First-principles data

wurtzite GaN with Zn on 16.7% of the cation sites and Ta on 8.33% of the cation sites (stress-free, one quasi-random Ga36Zn8Ta4N48 cell) was studied in PBEsol (remark: not checked against measurements), where its electromechanical coupling kt² equals 2.1 %.